## Eu(SH)I (P63mc)
HSE06 results
theoretical direct band gap: 2.95 eV
theoretical fundamental gap including spin–orbit effects: 2.61 eV

## Bi1 Np1 O6 Pb1 (No. 102)
HSE06 results
theoretical direct band gap: 2.15 eV
theoretical fundamental gap including spin–orbit effects: 1.87 eV
theoretical minimum direct band gap with spin-orbit coupling: 2.03 eV

## Li6 P4 W1 (No. 186)
r2SCAN results
theoretical direct band gap: 1.49 eV
theoretical fundamental gap including spin–orbit effects: 1.46 eV

## TeSe2O6 (R3)
HSE06 results
theoretical direct band gap: 2.28 eV
theoretical fundamental gap including spin–orbit effects: 1.96 eV
theoretical minimum direct band gap with spin-orbit coupling: 1.97 eV